First-principles data

Compound  Space group  System  Functional  Remark  Substitutional energy [eV]
NiBiF5  C2/c  Pb substituting for Bi, 1 in 4  DFT (PBEsol)  not the ground state  0.78
IrCa₄O₆  R-3c  Sb incorporated on the Ir sublattice, 1 of 4 replaced  PET-OMat-S+D3(BJ) (machine-learned potential)  -  -2.58
ZnCuLaMg  F-43m  Ca incorporated on the Mg sublattice, 1 of 8 replaced  DFT (PBEsol)  doubtful  0.35
Hg₂Cd₂SSe₃  R3m  Br incorporated on the Se sublattice (next to 3 Cd and 1 Hg), 1 of 12 replaced  PET-OMAD-S (machine-learned potential)  -  -0.31
CuRb₂F₅  P4/mmm  Cl incorporated on the F sublattice (5-fold site), 1 of 20 replaced  DFT (PBEsol)  -  1.76
IrMoV₂  Fm-3m  Sn incorporated on the vanadium sublattice, 1 of 16 replaced  r2SCAN meta-GGA  -  0.93
VIr2Al8  Immm  Si substituting for Al (next to 7 Al, 3 Ir and 1 V), 1 in 32  r2SCAN meta-GGA  -  0.46
Ba2PtSi  Amm2  Zn substituting for Si, 1 in 8  PET-OMat-S (machine-learned potential)  -  0.76
Pd₂P₂O₇ (palladium pyrophosphate)  C2/c  Cu incorporated on the Pd sublattice (site 2 of 2), 1 of 8 replaced  HSE06 hybrid DFT  -  -0.94
Y₃Ca  P6₃/mmc  Ba incorporated on the Ca sublattice, 1 of 6 replaced  r2SCAN meta-GGA  -  0.40
ZnMgSr  P-6m2  Cd incorporated on the Zn sublattice, 1 of 12 replaced  r2SCAN meta-GGA  -  -0.27
InSbSe  -  Te substituting for Sb (site 2 of 2) in a sheet, 1 in 12  r2SCAN meta-GGA  doubtful  0.71
AgRaSF  P4/nmm  Hg incorporated on the Ag sublattice, 1 of 8 replaced  N12  -  1.03
IrLa₆Te₂  P31m  P incorporated on the Te sublattice, 1 of 6 replaced  r2SCAN+SOC  doubtful: it includes the strain energy of another functional's geometry  0.54
ZnPd₇Sb₂As₂  C2/m  Ga incorporated on the Zn sublattice, 1 of 4 replaced  BEEF-vdW  doubtful: it includes the strain energy of another functional's geometry  -0.62
Pt3Al  P4/mbm  In substituting for Al, 1 in 8  r2SCAN meta-GGA  -  1.54
BaWN3  C2/m  Se substituting for N (next to 1 N), 1 in 18  DFT (PBEsol)  doubtful: the cell isn't fully relaxed  0.81
Hf4IrAs  P4/mcc  P substituting for As, 1 in 4  PET-OMAD-S (machine-learned potential)  -  -0.64
BaSrMgTaO6  F-43m  K substituting for Sr, 1 in 4  MACE-MPA-0 (machine-learned potential)  -  3.86
Ta₅Si₃ (pentatantalum trisilicide)  Fmmm  Fe incorporated on the Si sublattice (10-fold site), 1 of 12 replaced  r2SCAN meta-GGA  -  2.05
Ti₃C₂Si  P6₃/mmc  Nb incorporated on the Si sublattice, 1 of 8 replaced  DFT (PBEsol)  -  2.31
ordered ZnS₀.₇₅Se₀.₂₅  Cm  Br incorporated on the S sublattice (site 1 of 6), 1 of 12 replaced  DFT (PBEsol)  -  1.89
Cu  Fm-3m  Cd substituting for Cu, 1 in 27  DFT (PBEsol)  doubtful  0.43
GaZnMg₆  Fmmm  In incorporated on the Mg sublattice (next to 2 Ga, 8 Mg and 2 Zn), 1 of 24 replaced  optB88-vdW  doubtful: it includes the strain energy of another functional's geometry  -0.02